DFT results

| formula | case | method | result |
|---|---|---|---|
| neutral complex [Zr(C2H4NO2)2(OH)2(H2O)2] in water | dodecahedral, singlet, ligand bound by 2 amine N and 2 carboxyl O; ligand, in any protonation state: glycinate | B3LYP-D4/C-PCM with 12 explicit outer waters | dav(Zr–O_carboxyl) 2.179 Å; average distance from zirconium to the coordinated amino nitrogen 2.409 Å; average Zr–O distance to the hydroxo ligands 2.103 Å; average Zr–OH₂ bond length 2.364 Å; number of H-bonds donated by the solute to the outer waters 5; number of hydrogen bonds accepted from outer-sphere water molecules 6 |
| neutral complex [Zr(C2O4)2(H2O)4] in water | square antiprismatic, singlet, ligand bound by 4 carboxyl O; ligand, in any protonation state: oxalate | B3LYP-D4/C-PCM with 12 explicit outer waters | dav(Zr–O_carboxyl) 2.195 Å; average Zr–OH₂ bond length 2.254 Å; number of H-bonds donated by the solute to the outer waters 8; number of hydrogen bonds accepted from outer-sphere water molecules 3 |